Simulation summary

| crystal | space group | method | enthalpy of formation [eV/atom] |
|---|---|---|---|
| SrAu6Ge2 | P4/mmm, no. 123 | r²SCAN | -0.28 |